Nb2WSiGe5 (C2, no. 5) was studied in PBEsol, where its longitudinal sound velocity v_l (polycrystalline) equals 6.104 km s⁻¹, its polycrystalline transverse sound velocity equals 3.712 km s⁻¹ and its Debye temperature derived from elastic moduli equals 492.0 K. Fe5Ni6Cu (Cmmm, no. 65) was studied in PBEsol, where its longitudinal sound velocity v_l (polycrystalline) equals 6.173 km s⁻¹, its polycrystalline transverse sound velocity equals 3.324 km s⁻¹ and its Debye temperature derived from elastic moduli equals 500.0 K. HfSnS4 (Imma) was studied in PBEsol, where its longitudinal sound velocity v_l (polycrystalline) equals 3.814 km s⁻¹, its polycrystalline transverse sound velocity equals 2.237 km s⁻¹ and its Debye temperature derived from elastic moduli equals 260.5 K. Within MACE-MPA-0+D3(BJ) (machine-learned potential), InGa3AlAs3Sb2 (Cm, no. 8) is found to have a longitudinal sound velocity v_l (polycrystalline) of 4.227 km s⁻¹, a polycrystalline transverse sound velocity of 2.202 km s⁻¹ and a Debye temperature derived from elastic moduli of 247.3 K. InGaBP3 (Cm, no. 8) was studied in PBEsol, where its longitudinal sound velocity v_l (polycrystalline) equals 6.254 km s⁻¹, its polycrystalline transverse sound velocity equals 3.625 km s⁻¹ and its Debye temperature derived from elastic moduli equals 454.7 K. Ga2AlBAs4 (Cm, no. 8) was studied in PBEsol, where its longitudinal sound velocity v_l (polycrystalline) equals 5.508 km s⁻¹, its polycrystalline transverse sound velocity equals 3.222 km s⁻¹ and its Debye temperature derived from elastic moduli equals 390.6 K. Ga3Al2P2Sb3 (Cm, no. 8) was studied in PBEsol, where its longitudinal sound velocity v_l (polycrystalline) equals 4.956 km s⁻¹, its polycrystalline transverse sound velocity equals 2.823 km s⁻¹ and its Debye temperature derived from elastic moduli equals 319.5 K. BaSrSH2 (C2/m) was studied in PBEsol, where its longitudinal sound velocity v_l (polycrystalline) equals 4.347 km s⁻¹, its polycrystalline transverse sound velocity equals 2.490 km s⁻¹ and its Debye temperature derived from elastic moduli equals 291.3 K. Within PET-OMAD-S (machine-learned potential), L12 Pd3Cu is found to have a longitudinal sound velocity v_l (polycrystalline) of 4.608 km s⁻¹, a polycrystalline transverse sound velocity of 2.049 km s⁻¹ and a Debye temperature derived from elastic moduli of 286.9 K. Within MACE-MPA-0 (machine-learned potential), In8AlGaP4Sb6 (C2, no. 5) is found to have a longitudinal sound velocity v_l (polycrystalline) of 3.965 km s⁻¹, a polycrystalline transverse sound velocity of 2.054 km s⁻¹ and a Debye temperature derived from elastic moduli of 218.8 K. Within r2SCAN, MoMn2Al (P4/mmm, no. 123) (remark: doubtful) is found to have a longitudinal sound velocity v_l (polycrystalline) of 5.472 km s⁻¹, a polycrystalline transverse sound velocity of 2.989 km s⁻¹ and a Debye temperature derived from elastic moduli of 406.1 K. Ir2Pd2Co3NiSi4 (Fmm2) was studied in PBEsol, where its longitudinal sound velocity v_l (polycrystalline) equals 5.680 km s⁻¹, its polycrystalline transverse sound velocity equals 2.697 km s⁻¹ and its Debye temperature derived from elastic moduli equals 392.3 K. V2Zn3HgGa2 (Fmmm, no. 69) was studied in PBEsol, where its longitudinal sound velocity v_l (polycrystalline) equals 4.994 km s⁻¹, its polycrystalline transverse sound velocity equals 2.804 km s⁻¹ and its Debye temperature derived from elastic moduli equals 381.1 K. NaBa4Ta3O12 (Im-3m, no. 229) was studied in MACE-MPA-0 (machine-learned potential), where its longitudinal sound velocity v_l (polycrystalline) equals 5.512 km s⁻¹, its polycrystalline transverse sound velocity equals 3.238 km s⁻¹ and its Debye temperature derived from elastic moduli equals 436.0 K. Within PBEsol, HfZrZn2Ga4 (I4/mmm, no. 139) is found to have a longitudinal sound velocity v_l (polycrystalline) of 4.965 km s⁻¹, a polycrystalline transverse sound velocity of 2.906 km s⁻¹ and a Debye temperature derived from elastic moduli of 379.8 K. Within PBEsol, ordered Sn0.75Si0.25O2 (Immm, no. 71) is found to have a longitudinal sound velocity v_l (polycrystalline) of 7.132 km s⁻¹, a polycrystalline transverse sound velocity of 3.763 km s⁻¹ and a Debye temperature derived from elastic moduli of 561.8 K.